DFT results

r2SCAN+rVV10 run on stibnite antimony trisulfide, beryllium dopant on an antimony site, substitutional on Wyckoff letter c (multiplicity 4), sulfur coordination number 6, mean neighbour distance 2.84 Å finished: distance between Be and its nearest neighbor S in the +1 charge state = 2.09 angstrom, off-center displacement of Be (charge state +1) = 0.73 angstrom, distance between Be and its nearest neighbor S in the -1 charge state = 2.03 angstrom, off-center displacement of Be (charge state -1) = 1.12 angstrom